Computed values

DFT (r2SCAN) predicts that the (102) surface of CeNi2Si2 (I4/mmm) has a surface energy of 1.60 J/m2. DFT (r2SCAN) gives the Ti2C(10-14) surface (R-3m, #166) a surface energy of 2.04 J/m2. DFT (r2SCAN) predicts that LuMnSn2 (Pbam, #55) has a shear modulus of 46 GPa and a Young's modulus of 113 GPa. r²SCAN+rVV10 predicts that RbNbO(AsO4)Cl (P4/nmm) has a magnetic moment of 0.00 μB/atom. hybrid DFT (HSE06) gives Ba3Al2P4 (Pnma) a computed band gap of 2.02 eV. evGW0 gives ZnHfN2 (P3m1, #156) a computed band gap of 3.50 eV. DFT (r2SCAN) predicts that Ca4FeO6 (R-3c, #167) has a formation energy of -2.73 eV/atom. DFT-PBEsol predicts that ZrTa2N (P4/nmm) has a bulk modulus of 222 GPa. DFT (r2SCAN) predicts that the pyrite-type OsSe2(100) surface has an adsorption energy of O by r2SCAN of 1.525 eV, an adsorption energy of OOH by r2SCAN of 3.27 eV and an adsorption energy of O less that of OOH by r2SCAN of -1.75 eV. r²SCAN+rVV10 predicts that Zn2NI (Pnma, #62) has a volume of 19.5 Å³/atom. DFT (r2SCAN) predicts that BaNiSn3 (I4mm) has a formation energy of -0.49 eV/atom. r²SCAN+U gives the (11-2) surface of TiV2O4 (P-1) (on: cation) an adsorption energy of CO on a metal or metalloid ion of -1.06 eV, an adsorption energy of H2O on a metal or metalloid ion of -0.81 eV and an adsorption energy of CO on a metal or metalloid ion less that of H2O of -0.25 eV.